orthorhombic LuB₂C (Pbam), substitutional sulfur on the carbon site (S(C)), 1 in 8 by optB88-vdW → D(E) averaged from about 0.4 eV below to about 0.4 eV above E_F 0.196 states/eV per atom
ScRuIn, film with its surfaces parallel to the (101̄0) planes, about 11 Å thick (on the ordered crystal's own axes), with Cd for the outermost In by HSE03 → electron work function 3.98 eV
HfVZrCrN4 (Pmm2) by HSE06 hybrid DFT (remark: doubtful: the cell and its end members may not have kept one structure) → mixing enthalpy with respect to Pmmm Hf₂ZrCrN₄ and Pmmm V₂ZrCrN₄ -37.54 meV/atom
orthorhombic MnCo₃B₂(110) slab (Fmm2), 7.2 Å film by DFT (PBEsol) → D(E) averaged from about 0.2 eV below to about 0.2 eV above E_F 0.842 states/eV per atom, degree of spin polarisation around E_F -14.41 %, maximum spin magnetic moment on a single atom 3.031 μB
orthorhombic NbW₂Ta (Immm) by DFT (PBEsol) → elastic-constant Debye temperature T_D 295.0 K
Na2BaSiSe4 (I-42m), (100) surface, 11.1 Å film by HSE06 hybrid DFT → ionisation energy 6.28 eV
ZrRh8Sb2 (Immm) by OFR2 → D(E) averaged from about 0.4 eV below to about 0.4 eV above E_F 0.802 states/eV per atom
tetragonal Fe₅CoNi₄ (P4/m) by DFT (PBEsol) → bulk modulus B_0 200 GPa
triclinic RbCrCl₃ (P1̄), neutral chromium monovacancy (V(Cr)) (4-fold site), 30-atom cell, from the pure elements by DFT (PBEsol) (remark: not the ground state; doubtful: it relaxed to a cell whose proportions differ from the given one's by over 8%) → ΔE_f -1.23 eV
triclinic PtSi₃P₂ (P1), substitutional gallium on the silicon site (Ga(Si)) (site 3 of 6), 1 in 24 by HSE06 hybrid DFT (remark: doubtful: it includes the strain energy of another functional's geometry) → substitutional energy 0.77 eV
YbNi2AsP (Fmm2) by HISS → theoretical energy band gap 0.00 eV
orthorhombic W₂VSnS₈ (Imm2), neutral vanadium-on-tungsten antisite defect, 24-atom cell by PBEsol+DMFT → maximum long-time d-shell magnetic moment in the paramagnetic phase 0.987 μB, largest equal-time local magnetic moment of any d shell 1.958 μB